At the r2SCAN level, the (001) surface of Co2Ge (Pnma) (ending in Co over Ge) shows an on-site magnetic moment μ of the outermost Co atoms of 1.78 μ_B.

According to r2SCAN, alpha-VSr<sub>2</sub>O<sub>4</sub> (001) (#139) (top layer O, then Sr) has an on-site magnetic moment μ of the outermost V atoms of 0.78 μ_B.

According to r2SCAN, shandite-type In<sub>2</sub>Co<sub>3</sub>S<sub>2</sub> (10-11) (top layer a half layer of CoIn, then S) has an on-site magnetic moment μ of the outermost Co atoms of 1.59 μ_B.

According to r2SCAN, a (102)-oriented CePdGa6 surface (P4/mmm, #123) (top layer Ga, then Ga and Ga) has an on-site magnetic moment μ of the outermost Ce atoms of 0.97 μ_B.

At the r2SCAN level, CoNiAsO<sub>6</sub> (10-10) (#163) (top layer CoO<sub>2</sub> (out of CoAsO<sub>4</sub>), then AsO<sub>2</sub> (out of CoAsO<sub>4</sub>) and Ni<sub>2</sub>O<sub>4</sub>) shows an on-site magnetic moment μ of the outermost Co atoms of 1.96 μ_B and an on-site magnetic moment μ of the outermost Ni atoms of 1.72 μ_B.

According to r2SCAN, the (100) surface of FeZn13 (C2/m) (ending in Zn over 2 Zn) has an on-site magnetic moment μ of the outermost Fe atoms of 2.40 μ_B.

According to r2SCAN, AlFe<sub>6</sub>Ge (112) (#123) (top layer AlFe6Ge, then AlFe6Ge) has an on-site magnetic moment μ of the outermost Fe atoms of 2.79 μ_B.

At the r²SCAN+U level, CoRb<sub>2</sub>F<sub>4</sub> (100) (#139) (top layer CoRb2F4, then CoRb2F4) shows an on-site magnetic moment μ of the outermost Co atoms of 2.57 μ_B.

At the r²SCAN+rVV10 level, the (100) surface of C22H34Co2N2O20 (P-1) (ending in O (out of CO) over half a plane of H, O, CO, half a plane of H, H, C (out of CO) and C) shows an on-site magnetic moment μ of the outermost Co atoms of 2.58 μ_B.

According to r2SCAN, a (001)-oriented CeAu4Si2 surface (Cmmm, #65) (top layer half a layer of CeAu2, then Au2Si2) has an on-site magnetic moment μ of the outermost Ce atoms of 1.04 μ_B.

According to r2SCAN, the (010) surface of Ti3VC2 (Imma) (ending in Ti over TiVC2) has an on-site magnetic moment μ of the outermost V atoms of 0.46 μ_B.

According to r2SCAN, UGeS (100) (#129) (top layer a half layer of UGeS, then UGeS) has an on-site magnetic moment μ of the outermost U atoms of 2.48 μ_B.

At the r2SCAN level, V<sub>4</sub>O<sub>9</sub> (100) (#62) (top layer O, then V, O and O) shows an on-site magnetic moment μ of the outermost V atoms of 0.22 μ_B.

According to r²SCAN+rVV10, the (011) surface of CrH16C8O2Br2 (P-1) (ending in H over 2 H, C, HC (out of H2C), HC, half a plane of H, C, H, O, H (out of H2C) and Br) has an on-site magnetic moment μ of the outermost Cr atoms of 3.12 μ_B.

According to r²SCAN+U, the (010) surface of wolframite-type NiMoO4 (P2/c) (ending in 2 O over Ni) has an on-site magnetic moment μ of the outermost Ni atoms of 1.63 μ_B.

According to r2SCAN, the (10-11) surface of CeCo3B2 (P6/mmm) (ending in half a plane of Co over B) has an on-site magnetic moment μ of the outermost Co atoms of 0.81 μ_B.

At the r2SCAN level, Fe<sub>4</sub>Zr<sub>4</sub>Si<sub>7</sub> (210) (#139) (top layer ZrSi<sub>2</sub>, then Si) shows an on-site magnetic moment μ of the outermost Fe atoms of 2.36 μ_B.

According to r2SCAN, the (001) surface of Gd3BiO7 (P-1) (ending in half a plane of Bi over 2 O) has an on-site magnetic moment μ of the outermost Gd atoms of 6.78 μ_B.

According to r2SCAN, CuGeO<sub>3</sub> (10-2) (#14) (top layer O, then CuGeO) has an on-site magnetic moment μ of the outermost Cu atoms of 0.65 μ_B.

According to r2SCAN, a (110)-oriented HfNbO4 surface (I4_1md, #109) (top layer 2 O, then HfNb) has an on-site magnetic moment μ of the outermost Nb atoms of 0.33 μ_B.

At the r²SCAN+rVV10 level, VTe<sub>4</sub> (101) (#124) (top layer Te, then Te and V) shows an on-site magnetic moment μ of the outermost V atoms of 1.43 μ_B.

At the r2SCAN level, the (10-10) surface of MnFeGe (P-3m1) (ending in FeGe over 2 Mn) shows an on-site magnetic moment μ of the outermost Fe atoms of 2.77 μ_B.

According to r2SCAN, B19 AuTi martensite (100) (top layer AuTi, then AuTi) has an on-site magnetic moment μ of the outermost Ti atoms of 1.13 μ_B.

At the r2SCAN level, Mn<sub>2</sub>Hf (10-11) (#194) (top layer a half layer of Mn, then 2 Mn) shows an on-site magnetic moment μ of the outermost Mn atoms of 3.93 μ_B.